An In atom (neighbours O at 2.10, 2.16, 2.19, 2.25, 2.25 and 2.43 Å; nearest metal In at 3.10 Å; 2.49 Å from the defect) at interstitial H (charge 0; as H on metal; nearest metals Zn at 1.8 Å, Zn at 1.9 Å, In at 2.5 Å, Ga at 2.8 Å and Zn at 3.4 Å) in amorphous InGaZnO4 (cooled at 3 K/ps) was studied in LAK on r2SCAN geometries (remark: a learned potential made the glass; the structure isn't a minimum in HSE06; this form is never the stable one in HSE06), where its site-projected s spin magnetisation (PAW sphere) equals -0.003 electrons, its l = 1 projected spin population in the atom's PAW augmentation sphere equals -0.004 electrons and its d-orbital spin population in the atom's PAW sphere equals -0.001 electrons.